HSE06 gives substitutional Sb on the S site in Li$_2$CuAsS$_4$ (I-42m) (1 out of 20) a lattice parameter a of 5.333 Å, a c-axis length of 11.15 Å, a mean distance between the dopant and its 4 nearest neighbours of 2.662 Å and a volumetric strain based on volume per atom of 2.099 %.
r2SCAN gives substitutional Cr on the Rh site in WRh$_3$ (P6$_3$/mmc) (1 out of 18) a lattice parameter a of 5.447 Å, a c-axis length of 4.341 Å, a mean distance between the dopant and its 12 nearest neighbours of 2.673 Å and a volumetric strain based on volume per atom of -0.572 %.
r2SCAN gives CaPd$_2$In$_7$ (I4/mmm) a lattice parameter a of 4.635 Å and a c-axis length of 21.58 Å.
r2SCAN gives Ti$_4$NbCN$_4$ (I4/mmm) a lattice parameter a of 3.040 Å and a c-axis length of 21.41 Å.